DFT results

DFT-PBEsol predicts that TiIrP in P-62m has an elastic modulus C$_{44}$ of 89.75 GPa, a VRH Poisson's ratio of 0.319, a longitudinal wave velocity of the polycrystalline aggregate of 5.878 km/s, a v$_{t}$ (polycrystal) of 3.030 km/s and a Debye characteristic temperature from elastic data of 422.0 K.

MACE-MPA-0 (machine-learned potential) gives Ba$_{2}$AsI in R3m an elastic modulus C$_{44}$ of 10.64 GPa, a VRH Poisson's ratio of 0.214, a longitudinal wave velocity of the polycrystalline aggregate of 2.691 km/s, a v$_{t}$ (polycrystal) of 1.623 km/s and a Debye characteristic temperature from elastic data of 152.8 K.

MACE-MPA-0 (machine-learned potential) predicts that Rh$_{8}$PdPt in P4/m has an elastic modulus C$_{44}$ of 159.2 GPa, a VRH Poisson's ratio of 0.294, a longitudinal wave velocity of the polycrystalline aggregate of 5.733 km/s, a v$_{t}$ (polycrystal) of 3.098 km/s and a Debye characteristic temperature from elastic data of 423.3 K.

MACE-MPA-0 (machine-learned potential) predicts that RbInSnBr$_{6}$ in P312 has an elastic modulus C$_{44}$ of 4.31 GPa, a VRH Poisson's ratio of 0.334, a longitudinal wave velocity of the polycrystalline aggregate of 2.103 km/s, a v$_{t}$ (polycrystal) of 1.049 km/s and a Debye characteristic temperature from elastic data of 101.0 K.